Calculated properties

formula; symmetry; case; method; result
SrLaRh; Cmcm, orthorhombic; -; HSE06; enthalpy of formation -0.56 eV per atom
Ni2ZrTi; P-1; 4 + 4 superlattice; PBEsol; enthalpy of formation -0.41 eV per atom
Zr8Cu2AsP; P422, tetragonal; superlattice with a 1 + 1 repeat; MS-B86bl; density of electronic states g(E) within roughly 0.4 eV on either side of the Fermi level 0.893 states/eV per atom
Sr2LiCuP2; Pmm2, orthorhombic; superlattice with a 1 + 1 repeat; PBEsol; "isotropic shear modulus μ (Hill approximation) 39.13 GPa; Young's modulus (Voigt–Reuss–Hill average) 95.57 GPa; VRH Poisson's ratio 0.221; longitudinal sound velocity v_l (polycrystalline) 5.178 km/s; shear sound speed (polycrystalline) 3.098 km/s; Debye temperature from elastic constants 370.6 K"